At the r2SCAN+SOC level, ordered Zn₀.₅Cd₀.₅Te (P4̄m2) (1:1 superlattice) shows a calculated band gap of 1.08 eV.